DFT results

With HSEsol, we obtain for orthorhombic PbBrI (001) (Pnma, No. 62) (10.6 Å film) a calculated band gap of 2.97 eV. Calculations on orthorhombic Ag₂FeSnSe₄ (Pmn2₁, No. 31) with HSE06 hybrid DFT (remark: not the ground state) yield a calculated band gap of 0.52 eV. With HISS, we obtain for orthorhombic B₅P₂AsSb₂ (010) (Imm2, No. 44) (3.4 Å film) a calculated band gap of 1.84 eV. Calculations on a (010) slab of Nb₃Pd (about 9 Å thick ({110} on the underlying cubic axes)) with HSE06 hybrid DFT yield a calculated band gap of 0.00 eV. Calculations on orthorhombic K₂PdTe₂ (Immm, No. 71) with PBEsol+DMFT yield a calculated band gap of 0.51 eV. Calculations on triclinic V₃W₃Mo (010) (P-1, No. 2) (12.6 Å film) with HSE06 hybrid DFT yield a calculated band gap of 0.00 eV. Measurements on bulk TaRhP (C37 (Co2Si type), Pnma) find a band gap of 0 eV (a metal, no gap). With HISS, we obtain for orthorhombic TaRhP (001) (Pnma, No. 62) (7.1 Å film) a calculated band gap of 0.00 eV. Calculations on monoclinic Mn₂Ta₂O₇ (010) (C2/m, No. 12) (8.9 Å film) with HSE12s (remark: not the ground state) yield a calculated band gap of 4.48 eV. With SG4, we obtain for the (110) surface of Mg3Y4Ru2 (P2/m) (3.4 Å film) a calculated band gap of 0.00 eV. With BEEF-vdW, we obtain for tetragonal Nb₂Ru₃In (110) (P4/mmm, No. 123) (6.7 Å film) a calculated band gap of 0.00 eV. With HSE06 hybrid DFT, we obtain for monoclinic YAu₈Al₂ (C2/m, No. 12) a calculated band gap of 0.00 eV. With HSE06 hybrid DFT, we obtain for monoclinic ordered GeS₀.₅Se₀.₂₅Te₀.₂₅ (010) (P2₁/m, No. 11) (9.8 Å film) a calculated band gap of 0.87 eV. Calculations on trigonal YGaN₂ (11-20) (P3m1, No. 156) (7.0 Å film) with vdW-DF yield a calculated band gap of 1.57 eV. With PBEsol+DMFT, we obtain for the (100) surface of FeIr2Rh (I-4m2) (5.6 Å film) a calculated band gap of 0.00 eV. Calculations on trigonal RbGaSbH (11-20) (P3m1, No. 156) (4.4 Å film) with HSE06 hybrid DFT yield a calculated band gap of 1.82 eV. With GGA-PBEsol, we obtain for monoclinic Au₂SnBi₂ (010) (P2₁/m, No. 11) (8.6 Å film) a calculated band gap of 0.00 eV. With DFT-LDA, we obtain for In2TeS (Ima2) a calculated band gap of 0.00 eV. Calculations on the (11-20) surface of HfPdNiAl (P-6m2) (10.4 Å film) with HISS yield a calculated band gap of 0.00 eV. Calculations on La3Ga4 (Immm) with GGA-PBEsol yield a calculated band gap of 0.00 eV. Calculations on monoclinic ordered Cd₀.₂₅Hg₀.₂₅Zn₀.₅Te (010) (Cm, No. 8) (6.6 Å film) with GGA-PBEsol yield a calculated band gap of 1.70 eV. With rev-vdW-DF2, we obtain for PbAt2 (R-3m) a calculated band gap of 1.46 eV. Calculations on CaB2SnO6 (R-3) with GW (G0W0 from r²SCAN) yield a calculated band gap of 6.73 eV. With HSE06 hybrid DFT, we obtain for trigonal La₂Au₆Al (11-20) (P-3m1, No. 164) (6.3 Å film) a calculated band gap of 0.00 eV. With r²SCAN+rVV10, we obtain for rhombohedral potassium azide (11-20) (R-3m, No. 166) (8.3 Å film) a calculated band gap of 4.36 eV. Calculations on tetragonal TaRu₅Si₄ (110) (P4/mmm, No. 123) (8.2 Å film) with GGA-PBEsol yield a calculated band gap of 0.00 eV. Calculations on a (110) slab of Sc₂NiGa (about 9 Å thick (on the ordered crystal's own axes), with Pd for the outermost Ni) with HSE06 hybrid DFT yield a calculated band gap of 0.00 eV. With HSE06 hybrid DFT, we obtain for trigonal HfPt₂O₆ (P-31m, No. 162) a calculated band gap of 3.28 eV. Calculations on tetragonal Ca₄PdAg (110) (P4/mcc, No. 124) (10.4 Å film) with DFT-LDA yield a calculated band gap of 0.00 eV. Calculations on the (100) surface of Pd2In3 (P4/mbm) (10.9 Å film) with HSE06 hybrid DFT yield a calculated band gap of 0.00 eV. In the lab, bulk PtAl2 (Fm-3m) shows a band gap of 0 eV (a metal, no gap). With HSE06 hybrid DFT, we obtain for CaF2-type platinum dialuminide (311) (3.6 Å film) a calculated band gap of 0.00 eV. In the lab, ZrW2O8 (P213) shows a band gap of 4.0 eV (powder). With B3PW91, we obtain for monoclinic zirconium tungstate (C2/c, No. 15) a calculated band gap of 4.80 eV. Experimentally, IrSn2 (Fm-3m) has a band gap of 0 eV (a metal, no gap). Calculations on cubic IrSn₂ (Fm-3m, No. 225) with HSEsol yield a calculated band gap of 0.00 eV.